First-principles data

DFT-r2SCAN gives Pd3BaTe2 (C2/m, monoclinic) a bare Drude plasma energy of 2.83 eV, a lowest unscreened intraband plasma energy over electric-field directions of 1.93 eV, a first (lowest) plasmon energy of 11.69 eV, a solar absorptivity of the opaque material of 59 %, a fraction of daylight transmitted by a 10-nm-thick film of 45 % and a hyperbolic bandwidth of 0.00 eV. DFT-r2SCAN predicts that Cs2GeF4 (P21/m) has a mean Bader charge on cesium atoms of 0.91 e, a mean Bader charge on germanium atoms of 1.42 e and a mean Bader charge on fluorine atoms of -0.81 e. DFT-r2SCAN predicts that the 193Ir Mössbauer resonance in BiIr2Ti2As (Pm, monoclinic) has an average isomer shift relative to Ir metal of 0.51 mm/s. DFT-HSE06 gives C10H20Cl2CuN4O10 (P-1, triclinic) a max abs(m) in Cu atomic spheres of 0.75 μB.